Simulation summary

## CrB-type scandium monosilicide
DFT (r2SCAN) results
root-mean-square Fermi velocity: 4.84 10⁵ m/s
plasma frequency along a: 2.37 eV
plasma frequency along b: 2.92 eV
plasma frequency along c: 5.92 eV

## tetragonal NaCaN4 (I41/amd)
DFT (r2SCAN) results
root-mean-square Fermi velocity: 2.73 10⁵ m/s

## Y4SbTe3 (Pm-3m)
DFT (r2SCAN) results
root-mean-square Fermi velocity: 7.42 10⁵ m/s
plasma frequency along a: 4.93 eV
plasma frequency along b: 4.93 eV
plasma frequency along c: 4.93 eV

## PtSi2 (Pa-3)
DFT (r2SCAN) results
root-mean-square Fermi velocity: 5.96 10⁵ m/s
plasma frequency along a: 5.21 eV
plasma frequency along b: 5.21 eV
plasma frequency along c: 5.21 eV

## MgTi3N (Pm-3m)
DFT (r2SCAN) results
root-mean-square Fermi velocity: 3.18 10⁵ m/s
plasma frequency along a: 3.25 eV
plasma frequency along b: 3.25 eV
plasma frequency along c: 3.25 eV

## orthorhombic TaSi2 (tantalum disilicide) (Fddd)
DFT (r2SCAN) results
root-mean-square Fermi velocity: 6.19 10⁵ m/s
plasma frequency along a: 3.18 eV
plasma frequency along b: 4.75 eV
plasma frequency along c: 3.83 eV

## Ti3CdN (Pm-3m)
DFT (r2SCAN) results
root-mean-square Fermi velocity: 2.43 10⁵ m/s
plasma frequency along a: 2.58 eV
plasma frequency along b: 2.58 eV
plasma frequency along c: 2.58 eV

## Ag3GaAl4 (R-3m)
DFT (r2SCAN) results
root-mean-square Fermi velocity: 10.63 10⁵ m/s
plasma frequency along a: 7.93 eV
plasma frequency along b: 7.93 eV
plasma frequency along c: 5.97 eV

## hexagonal HfS (hafnium monosulfide) (P63/mmc)
DFT (r2SCAN) results
root-mean-square Fermi velocity: 2.70 10⁵ m/s
plasma frequency along a: 1.06 eV
plasma frequency along b: 1.06 eV
plasma frequency along c: 0.82 eV

## cubic LiAuGa2 (Fm-3m)
DFT (r2SCAN) results
root-mean-square Fermi velocity: 11.76 10⁵ m/s
plasma frequency along a: 7.34 eV
plasma frequency along b: 7.34 eV
plasma frequency along c: 7.34 eV

## Ho2Rh3Ge (R-3m)
DFT (r2SCAN) results
root-mean-square Fermi velocity: 5.05 10⁵ m/s
ratio of the middle to the lowest plasma frequency: 1.0

## monoclinic K2SnNb3O8F (Cm)
DFT (r2SCAN) results
root-mean-square Fermi velocity: 4.69 10⁵ m/s

## orthorhombic Y3As2Se (Immm)
DFT (r2SCAN) results
root-mean-square Fermi velocity: 7.90 10⁵ m/s
plasma frequency along a: 3.79 eV
plasma frequency along b: 4.41 eV
plasma frequency along c: 4.19 eV

## orthorhombic Ge3AsO8 (Immm)
DFT (r2SCAN) results
root-mean-square Fermi velocity: 3.87 10⁵ m/s
plasma frequency along a: 3.64 eV
plasma frequency along b: 1.51 eV
plasma frequency along c: 2.27 eV

## IrSi2 (Fm-3m)
DFT (r2SCAN) results
root-mean-square Fermi velocity: 8.88 10⁵ m/s
plasma frequency along a: 6.54 eV
plasma frequency along b: 6.54 eV
plasma frequency along c: 6.54 eV

## GaAl2C (P-3m1)
DFT (r2SCAN) results
root-mean-square Fermi velocity: 11.50 10⁵ m/s
plasma frequency along a: 6.07 eV
plasma frequency along b: 6.07 eV
plasma frequency along c: 2.61 eV

## tetragonal Cu3Ge (tricopper germanide) (I4/mmm)
DFT (r2SCAN) results
root-mean-square Fermi velocity: 9.17 10⁵ m/s
plasma frequency along a: 7.44 eV
plasma frequency along b: 7.44 eV
plasma frequency along c: 6.27 eV

## PtC (Fm-3m)
DFT (r2SCAN) results
root-mean-square Fermi velocity: 8.13 10⁵ m/s
plasma frequency along a: 8.41 eV
plasma frequency along b: 8.41 eV
plasma frequency along c: 8.41 eV

## tetragonal Ag3Zn3In (I4mm)
DFT (r2SCAN) results
root-mean-square Fermi velocity: 12.69 10⁵ m/s

## AlB2-type titanium diboride
DFT (r2SCAN) results
root-mean-square Fermi velocity: 6.01 10⁵ m/s
plasma frequency along a: 3.87 eV
plasma frequency along b: 3.87 eV
plasma frequency along c: 3.62 eV

## tetragonal MgAu4Zn3 (P4/mmm)
DFT (r2SCAN) results
root-mean-square Fermi velocity: 14.09 10⁵ m/s

## cubic LiGa4GeO8 (F-43m)
DFT (r2SCAN) results
root-mean-square Fermi velocity: 4.68 10⁵ m/s
plasma frequency along a: 2.45 eV
plasma frequency along b: 2.45 eV
plasma frequency along c: 2.45 eV

## hexagonal Ta5S8 (P63/mmc)
DFT (r2SCAN) results
root-mean-square Fermi velocity: 1.86 10⁵ m/s
plasma frequency along a: 1.37 eV
plasma frequency along b: 1.37 eV
plasma frequency along c: 1.19 eV

## orthorhombic TaMo (Imma)
DFT (r2SCAN) results
root-mean-square Fermi velocity: 7.10 10⁵ m/s
plasma frequency along a: 7.06 eV
plasma frequency along b: 6.85 eV
plasma frequency along c: 5.62 eV

## monoclinic PaRuGe (P21/m)
DFT (r2SCAN) results
root-mean-square Fermi velocity: 2.20 10⁵ m/s

## tetragonal SrNi2P2 (I4/mmm)
DFT (r2SCAN) results
root-mean-square Fermi velocity: 5.11 10⁵ m/s
plasma frequency along a: 5.58 eV
plasma frequency along b: 5.58 eV
plasma frequency along c: 3.05 eV
ratio of the middle to the lowest plasma frequency: 1.8

## orthorhombic NbW3 (Immm)
DFT (r2SCAN) results
root-mean-square Fermi velocity: 9.05 10⁵ m/s
plasma frequency along a: 6.90 eV
plasma frequency along b: 6.85 eV
plasma frequency along c: 6.53 eV

## cubic TlMgGa4O8 (F-43m)
DFT (r2SCAN) results
root-mean-square Fermi velocity: 3.94 10⁵ m/s
plasma frequency along a: 2.20 eV
plasma frequency along b: 2.20 eV
plasma frequency along c: 2.20 eV

## TiAg2 (P6/mmm)
DFT (r2SCAN) results
root-mean-square Fermi velocity: 4.45 10⁵ m/s
plasma frequency along a: 4.21 eV
plasma frequency along b: 4.21 eV
plasma frequency along c: 5.72 eV

## tetragonal KLaNi4P4 (P4/nmm)
DFT (r2SCAN) results
root-mean-square Fermi velocity: 4.07 10⁵ m/s
plasma frequency along a: 4.87 eV
plasma frequency along b: 4.87 eV
plasma frequency along c: 0.48 eV
ratio of the middle to the lowest plasma frequency: 10.0

## Zn4Si (P-3m1)
DFT (r2SCAN) results
root-mean-square Fermi velocity: 11.11 10⁵ m/s
plasma frequency along a: 6.92 eV
plasma frequency along b: 6.92 eV
plasma frequency along c: 9.12 eV

## hexagonal InTiNb2O6 (P63/mcm)
DFT (r2SCAN) results
root-mean-square Fermi velocity: 2.85 10⁵ m/s